Tc on Zr's site in monoclinic ZrO2 (space group P21/c) (charge +2, spin 1/2, about C1 symmetry, nucleus: Zr with 7 O at 2.04 to 2.27 Å, 3.44 Å from the atom with the most spin) was studied in HSE06 (remark: hardly checked against measurements for such a metal; the isotropic part is numerically unsure by about 3 MHz; the isotropic part lacks core polarization), where its isotropic ⁹¹Zr HFCC equals -14.1 MHz.
Within optB88-vdW//rev-vdW-DF2, bromine transfer from adsorbed HfBr4 to the Si-terminated HfSi(210) surface (b < c < a setting) to form adsorbed HfBr3 (remark: this method puts whole depositions too far uphill) is found to have a reaction energy with each species adsorbed separately of -0.05 eV.
An O atom (bonded to 3 Ga; 3.86 Å from the defect) at interstitial H (charge -1; as H on metal; nearest metals Ga at 1.6 Å, Ga at 2.7 Å, Zn at 3.0 Å, Zn at 3.0 Å and Ga at 3.1 Å) in non-crystalline Ga-Zn oxide of metal composition Ga:Zn = 2:1 was studied in r2SCAN (remark: not checked against measurements; a learned potential made the glass; usually not the lowest form at this charge; without the cell's charged background, about 0.2 eV higher per unit of positive charge; with the core hole its sign may differ), where its initial-state chemical shift of the O 1s binding energy from its mean in the defect-free film equals 0.50 eV and its initial-state oxygen 1s core-electron binding energy minus that of the same atom without the defect equals 0.09 eV.
Within HISS, B on Si's site with added H near the interface of Si3N4 on Si(001) (0.7 Å into the Si from interface 1) (remark: one site in one model; includes a wider rearrangement of the stack; not checked against measurements) is found to have a binding energy of H relative to a free H atom (positive if bound), charge state +1 before and after binding of 2.16 eV, a binding energy of H relative to a free H atom (positive if bound), charge state 0 before and after binding of 3.06 eV, a binding energy of H relative to a free H atom (positive if bound), charge state -1 before and after binding of 2.05 eV, an E_b vs. free H atom (E_F = E_V of Si, positive if bound) of 2.56 eV, a hydrogen binding energy referenced to the free atom for a Fermi level in the middle of the silicon band gap (positive when bound) of 3.06 eV and a binding energy referenced to a single H atom in vacuum (n-type limit with E_F at the Si CBM, positive for exothermic binding) of 2.40 eV.